Calculations on Hg$_2$At$_3$Br (Cm, no. 8) with rVV10 yield an electron effective mass of 0.22 m_e.

With HISS, we obtain for Zr$_2$NaAsTe$_2$ (R$\bar{3}$m, no. 166) a volume of 24.9 Å³/atom.

With r²SCAN, we obtain for the strontium aluminum phosphide SrAl$_2$P$_2$ (P6$_3$/mmc, no. 194) an electron effective mass of 0.41 m_e.

With HSE06, we obtain for ordered Mg$_{0.25}$Cd$_{0.75}$Te$_{0.5}$S$_{0.5}$ (Fmm2, no. 42) a volume of 29.5 Å³/atom.

Calculations on Co$_5$Ir intermetallic (C2/m, no. 12) with MGGAC yield a calculated band gap of 0.00 eV.

Calculations on BaAu3Si (R3m) with r²SCAN yield a formation energy of -0.61 eV/atom.

With LDA, we obtain for Mg2STe (R3m) a volume of 26.7 Å³/atom.

Calculations on PbZnO2 (Pnma) (at 8 GPa) with r²SCAN yield a lattice constant a of 5.815 Å, a lattice constant b of 3.410 Å, a lattice constant c of 10.90 Å, a density of 9.364 g/cm³ and a mean distance to the nearest neighbour of 2.033 Å.

With GGA-PBEsol, we obtain for Ir$_3$Zn intermetallic (I4/mmm, no. 139) a volume of 13.8 Å³/atom.

With GGA-PBEsol, we obtain for Ba$_3$GeS$_3$O$_2$ (Cmm2, no. 35) a volume of 25.5 Å³/atom.

Calculations on NbTa$_2$AsB$_2$ (Amm2, no. 38) (using the Ta$_2$NbAsP$_2$ cell parameters) with HSE06 yield a calculated band gap of 0.00 eV.

With HSE06, we obtain for Al$_2$InAs$_2$Sb (Pm, no. 6) (using the GaAl$_2$As$_2$Sb cell parameters) (remark: without LO-TO splitting) a highest zone-center phonon of 386 cm-1.